First-principles data

Task: estimate the DFT (PBEsol) result for zirconium atoms randomly occupying ruthenium lattice sites in ruthenium [#194] (6.2 for every 100 atomic sites of the perfect crystal).
Answer: closest Zr···Zr contact 2.84 Å, minimum interatomic distance r_min for Zr-Ru pairs 2.59 Å and closest Ru···Ru contact 2.53 Å